* tetragonal PdGe2O6 (#136), temperature: 300, grain: 20, mass of: Pd, mass: 54.9: Boltzmann equation in r2SCAN, with Pd's mass set to 54.9 mean phonon thermal conductivity κph for 20 nm grains at room temperature from the Boltzmann transport equation with r2SCAN force constants and an altered mass for one atomic species 9.29 W m⁻¹ K⁻¹
* cubic lutetium oxyhydride (#216), temperature: 300, grain: 20, mass of: H, mass: 19.0: Boltzmann equation in r2SCAN, with H's mass set to 19 mean phonon thermal conductivity κph for 20 nm grains at room temperature from the Boltzmann transport equation with r2SCAN force constants and an altered mass for one atomic species 5.08 W m⁻¹ K⁻¹
* zinc-blende BP (F-43m), temperature: 300, grain: 20, mass of: P, mass: 14.0: Boltzmann equation in r2SCAN, with P's mass set to 14 mean phonon thermal conductivity κph for 20 nm grains at room temperature from the Boltzmann transport equation with r2SCAN force constants and an altered mass for one atomic species 45.36 W m⁻¹ K⁻¹
* tetragonal BeZnS2 (#122), temperature: 300, grain: 20, mass of: Be, mass: 65.4: Boltzmann equation in r2SCAN, with Be's mass set to 65.4 mean phonon thermal conductivity κph for 20 nm grains at room temperature from the Boltzmann transport equation with r2SCAN force constants and an altered mass for one atomic species 3.78 W m⁻¹ K⁻¹
* cubic ZnMg3O4 (#221), temperature: 300, grain: 20, mass of: Zn, mass: 24.3: Boltzmann equation in r2SCAN, with Zn's mass set to 24.3 mean phonon thermal conductivity κph for 20 nm grains at room temperature from the Boltzmann transport equation with r2SCAN force constants and an altered mass for one atomic species 13.26 W m⁻¹ K⁻¹
* BeP2N4 (R-3), temperature: 300, grain: 20, mass of: Be, mass: 31.0: Boltzmann equation in r2SCAN, with Be's mass set to 31 mean phonon thermal conductivity κph for 20 nm grains at room temperature from the Boltzmann transport equation with r2SCAN force constants and an altered mass for one atomic species 9.11 W m⁻¹ K⁻¹
* half-Heusler IrNbGe, temperature: 300, grain: 20, mass of: Nb, mass: 50.9: Boltzmann equation in r2SCAN+rVV10, with Nb's mass set to 50.9 mean phonon thermal conductivity κph for 20 nm grains at room temperature from the Boltzmann transport equation with r2SCAN force constants and an altered mass for one atomic species 6.86 W m⁻¹ K⁻¹
* tetragonal ScLuH2O2 (#115), temperature: 300, grain: 20, mass of: Sc, mass: 175.0: Boltzmann equation in r2SCAN, with Sc's mass set to 175 mean phonon thermal conductivity κph for 20 nm grains at room temperature from the Boltzmann transport equation with r2SCAN force constants and an altered mass for one atomic species 4.95 W m⁻¹ K⁻¹